When a Zn atom (bonded to 4 O; 3.49 Å from the defect) at interstitial H (charge -1; as H on metal; nearest metals Zn at 1.7 Å, Zn at 1.7 Å, Zn at 2.2 Å, Zn at 2.8 Å and Zn at 3.4 Å) in amorphous ternary oxide containing gallium and zinc in a mole ratio of 1 to 5 is calculated with r²SCAN (remark: not checked against measurements; a learned potential made the glass; usually not the lowest form at this charge; without the cell's charged background, about 0.2 eV higher per unit of positive charge; with the core hole its sign may differ), the initial-state Zn 1s core-level binding energy shift relative to the Zn average in the defect-free film is -0.22 eV and the initial-state contribution to the Zn 1s binding energy shift, referenced to the same atom with no defect present is 0.10 eV.

When a Zn atom (bonded to 4 O; 2.87 Å from the defect) at an O vacancy holding one H (charge -1; as H on metal; the missing O was bonded to 2 Ga and 1 Zn; nearest metals Ga at 1.9 Å, Zn at 2.1 Å, Ga at 2.6 Å, Zn at 3.0 Å and Zn at 3.1 Å) in amorphous ternary oxide containing gallium and zinc in a mole ratio of 1 to 1 is calculated with r²SCAN (remark: not checked against measurements; a learned potential made the glass; metals trap two of the electrons; without the cell's charged background, about 0.2 eV higher per unit of positive charge; with the core hole its sign may differ), the initial-state Zn 1s core-level binding energy shift relative to the Zn average in the defect-free film is -0.41 eV and the initial-state contribution to the Zn 1s binding energy shift, referenced to the same atom with no defect present is -0.06 eV.

When a Zn atom (bonded to 4 O; 2.51 Å from the defect) at two interstitial H from a split H2 (charge 0; as one H on metal and a hydroxyl; the metals nearest to either H are Zn at 1.6 Å, Zn at 2.4 Å, Zn at 2.5 Å, In at 2.6 Å and In at 2.7 Å) in amorphous ternary oxide containing indium and zinc in a mole ratio of 1 to 5 is calculated with r²SCAN (remark: not checked against measurements; a learned potential made the glass; includes a lasting rearrangement of the glass; with the core hole its sign may differ), the initial-state Zn 1s core-level binding energy shift relative to the Zn average in the defect-free film is 0.01 eV and the initial-state contribution to the Zn 1s binding energy shift, referenced to the same atom with no defect present is 0.38 eV.

When a Zn atom (bonded to 4 O; 3.47 Å from the defect) at an O vacancy holding one H (charge -1; as H on metal; the missing O was bonded to 2 Ga and 2 Zn; nearest metals Zn at 1.8 Å, Zn at 2.2 Å, Ga at 2.7 Å, Ga at 3.1 Å and Ga at 3.4 Å) in amorphous InGaZnO_x (In/Ga/Zn molar ratio 1/3/6) is calculated with r²SCAN (remark: not checked against measurements; a learned potential made the glass; it may ionize in a larger cell; metals trap two of the electrons, and in HSE06 such forms are almost never as stable as charge +1; without the cell's charged background, about 0.2 eV higher per unit of positive charge; with the core hole its sign may differ), the initial-state Zn 1s core-level binding energy shift relative to the Zn average in the defect-free film is 0.05 eV and the initial-state contribution to the Zn 1s binding energy shift, referenced to the same atom with no defect present is -0.30 eV.